crystal	case	method	remark	O 1s BE shift (initial state only) vs. mean O BE of the defect-free film [eV]	ΔEB(O 1s, initial state) with respect to the same site in the defect-free cell [eV]
amorphous oxide with a metal composition of In:Ga:Zn = 1:1:2	O atom (bonded to 2 In and 1 Ga; 3.49 Å from the defect) at interstitial H (charge -1; as H on metal; nearest metals Zn at 1.5 Å, In at 2.0 Å, In at 3.3 Å, Zn at 3.6 Å and In at 3.7 Å)	DFT-r2SCAN	not checked against measurements; a learned potential made the glass; usually not the lowest form at this charge; includes a lasting rearrangement of the glass; without the cell's charged background, about 0.2 eV higher per unit of positive charge; with the core hole its sign may differ	0.44	-0.10